Computed values

[r²SCAN+rVV10] WSSe [P3̄m1], ordered, space group P3̄m1, 10% unlike pairs (remark: doubtful: it includes the strain energy of another functional's geometry): energy relative to the ordered P3m1 structure = -0.462 meV atom⁻¹
[MS2] HfZrVN3 [P-3m1], P-3m1 order with 0% unlike pairs (remark: doubtful: it includes the strain energy of another functional's geometry): energy relative to the ordered P3m1 structure = 3.322 meV atom⁻¹
[PW91] NaAgCl2 [R-3m] (remark: doubtful: it includes the strain energy of another functional's geometry): energy relative to the ordered P3m1 structure = 1.743 meV atom⁻¹
[r²SCAN+D3(BJ)] AlGaAs₂ [Pmn2₁] (remark: doubtful: it includes the strain energy of another functional's geometry): energy relative to the ordered P3m1 structure = 0.140 meV atom⁻¹
[rev-vdW-DF2] W₂S₃Se [P3̄m1]: energy relative to the ordered P3m1 structure = 0.839 meV atom⁻¹
[PBE+D3(BJ)] W₂SSe₃ [P3̄m1], ordered, space group P3̄m1, 20% unlike pairs: energy relative to the ordered P3m1 structure = 1.049 meV atom⁻¹
[GFN1-xTB (tight binding)] InGaP₂ [Pmn2₁], ordered, space group Pm, 50% unlike pairs: energy relative to the ordered P3m1 structure = -10.08 meV atom⁻¹
[PBEsol] TaNbC₂ [R3̄m] (remark: doubtful: it includes the strain energy of another functional's geometry): energy relative to the ordered P3m1 structure = -1.685 meV atom⁻¹
[r²SCAN+rVV10] Hf3TiAl2C2 [P-6m2] (remark: doubtful: it includes the strain energy of another functional's geometry): energy relative to the ordered P3m1 structure = 0.046 meV atom⁻¹
[r²SCAN+D3(BJ)] Sn2SSe3 [P-3m1], P-3m1 order with 12% unlike pairs: energy relative to the ordered P3m1 structure = 0.070 meV atom⁻¹